Simulation summary

MgSn5O6 in P4mm (+1.2% biaxial strain in the (001) plane) was studied in revPBE+D3, where its average electron effective mass equals 0.34 m₀.
Al2SnO5 in No. 63 (+1.6% (001) biaxial strain) was studied in GGA-PBEsol, where its average electron effective mass equals 0.37 m₀.
AsAlO3 in No. 160 (under an applied pressure of 1.5 GPa) was studied in PW91, where its average electron effective mass equals 0.74 m₀.
La2AlGaO6 in No. 148 was studied in GGA-PBE, where its average electron effective mass equals 1.99 m₀.
Within PBE+D3(BJ), ZnSiN2 in No. 160 is found to have an average electron effective mass of 0.22 m₀.
Within DFT-LDA, RbCdBr3 in Pm-3m is found to have an average electron effective mass of 0.14 m₀.
Within PBE+D3(BJ), Mo4SSeTe6 in Pm (-0.5% uniaxial strain along [010]) (remark: doubtful) is found to have an average electron effective mass of 0.52 m₀.
NaSbO3 in No. 127 was studied in r2SCAN meta-GGA, where its average electron effective mass equals 0.36 m₀.
A sheet of ordered MoS1.5Se0.5 (ε = +1.5% along the shortest lattice translation, zero transverse strain) was studied in SCAN, where its average electron effective mass equals 0.43 m₀.
MgGe2ZrO5 in No. 156 (+0.75% (0001) biaxial strain) was studied in optB88-vdW (remark: doubtful), where its average electron effective mass equals 0.79 m₀.
Ca3SbPO8 in R3m (on the lattice of Ca3AsPO8) was studied in LAK, where its average electron effective mass equals 0.49 m₀.
Cs2HgSe2 in No. 55 was studied in r2SCAN meta-GGA, where its average electron effective mass equals 0.48 m₀.